First-principles data

- (001) PaCs2F7 surface (C2/c), 10.4 Å thick film: DFT (r2SCAN) mean nearest-neighbour distance 2.338 Å, film thickness (nucleus to nucleus) 10.24 Å, shortest interatomic distance 2.119 Å
- CoAgCu4 (P4mm), (110) surface, 3.7 Å film: DFT (r2SCAN) mean nearest-neighbour distance 2.431 Å, film thickness (nucleus to nucleus) 2.159 Å, shortest interatomic distance 2.286 Å
- (100) Al2Zn2Ce surface (I4/mmm), 4.2 Å thick film: DFT (PBEsol) mean nearest-neighbour distance 2.622 Å, film thickness (nucleus to nucleus) 2.328 Å, shortest interatomic distance 2.506 Å
- (11-20) ordered In0.6Ga0.4P0.8Sb0.2 surface (R3m), 6.2 Å thick film: DFT (r2SCAN) mean nearest-neighbour distance 2.469 Å, film thickness (nucleus to nucleus) 5.347 Å, shortest interatomic distance 2.313 Å
- InAl3PAs3 (P3m1), (11-20) surface, 4.0 Å film: hybrid DFT (HSE06) mean nearest-neighbour distance 2.387 Å, film thickness (nucleus to nucleus) 2.868 Å, shortest interatomic distance 2.296 Å
- BiAgMg, (110) film, ~12 Å thick, outermost Ag replaced by Hg: DFT (PBEsol) mean nearest-neighbour distance 2.858 Å, distance between the outermost atomic planes 10.10 Å, nearest-neighbour distance from a substitution site to the rest of the slab 2.846 Å
- (010) NbBiBa2O6 surface (C2/m), 12.0 Å thick film: hybrid DFT (HSE06) mean nearest-neighbour distance 2.102 Å, film thickness (nucleus to nucleus) 11.43 Å, shortest interatomic distance 1.811 Å
- (001) HfCu2S2Se surface (C2/m), 19.9 Å thick film: hybrid DFT (HSE06) mean nearest-neighbour distance 2.346 Å, film thickness (nucleus to nucleus) 19.09 Å, shortest interatomic distance 2.279 Å
- Y2PtAl (P4/mmm), (110) surface, 5.0 Å film: DFT (r2SCAN) mean nearest-neighbour distance 2.873 Å, film thickness (nucleus to nucleus) 2.717 Å, shortest interatomic distance 2.797 Å
- (100) Sn2Au2CuAg surface (Immm), 6.0 Å thick film: DFT (r2SCAN) mean nearest-neighbour distance 2.703 Å, film thickness (nucleus to nucleus) 4.080 Å, shortest interatomic distance 2.634 Å
- magnesium diiodide (MgI2) (R-3m), sheet, 3-layer slab: HSE06+D3 mean nearest-neighbour distance 2.917 Å, distance between the outermost atomic planes 17.57 Å, average spacing between adjacent layers 7.122 Å
- (10-10) SnPdLa surface (P-62m), 6.6 Å thick film: DFT (r2SCAN) mean nearest-neighbour distance 2.892 Å, film thickness (nucleus to nucleus) 5.221 Å, shortest interatomic distance 2.772 Å